Computed values

Compound & Symmetry & System & Method & Energy of the cheapest swap of Ba and Sn [eV] \\
\hline
Ba$_{7}$SnB$_{6}$O$_{18}$ & R$\bar{3}$ & elements: Ba and Sn & r2SCAN meta-GGA & 1.42 \\